DFT results

Task: estimate the r²SCAN result for A15 Ta3Sb.
Answer: total magnetic moment per atom 0.00 Bohr magnetons per atom